DFT results

Calculations on TlGaTi4O10 (I4/m) with derived from HSE06, and from the study of doping limits (r²SCAN, against HSE06's band edges) yield a separation of the n-type and p-type Fermi-level pinning energies of 0.87 eV. Calculations on Li4CdGe2Te3S4 (C2) with derived from HSE06, and from the study of doping limits (r²SCAN+rVV10, against HSE06's band edges) yield a separation of the n-type and p-type Fermi-level pinning energies of 0.80 eV.